compound & symmetry & case & functional & remark & result & observed \\
\hline
PtNi$_4$In & No. 187 & - & r2SCAN meta-GGA & doubtful: it includes the strain energy of another functional's geometry & energy of formation 0.0 eV per atom & - \\
In4Ta2O11 & P-1 & on the lattice of Bi4Ta2O11 & HSE06 hybrid DFT & - & theoretical smallest direct gap 3.031 eV & - \\
SrLu$_2$HfO$_6$ & No. 148 & +2% biaxial strain in the (0001) plane & MS2 & doubtful & hole mass (harmonic mean over directions) 3.377 m_e & - \\
AlSiO$_3$ & No. 162 & - & SCAN & - & hole mass (harmonic mean over directions) 0.846 m_e & - \\
Zr$_2$TiWN$_4$ & No. 12 & -1% biaxial strain in the (100) plane & DFT (PBEsol) & - & density of states within about 0.2 eV of the Fermi level 0.347 states/eV per atom; energy relative to the unstrained cell 3.025 meV/atom; mean in-plane stress, positive in tension -4.438 GPa & - \\
Hg$_3$Mg$_5$S$_7$Se & No. 156 & +2% biaxial strain in the (0001) plane & DFT-LDA & - & hole mass (harmonic mean over directions) 0.365 m_e & - \\
HgO & P63mc & - & SCAN & - & energy of formation -0.2 eV per atom & HgO (montroydite, Pnma): formation enthalpy = -21.71 kcal/mol (red form) \\
CB4Cl6O & R3m & - & r²SCAN+D4 & - & theoretical band gap 4.5 eV & - \\